Calculated properties

Ca2V3O8 (space group C2/m) by r²SCAN+U+rVV10 → calculated band gap 0.9 eV
T2-MgAl2C2 by DD-r²SCANH → calculated band gap 2.8 eV
K3BAs2 (space group No. 15) by HSE06 → calculated band gap 2.1 eV
HfSnSi4O12 (space group No. 15) by HSE06 → calculated band gap 5.7 eV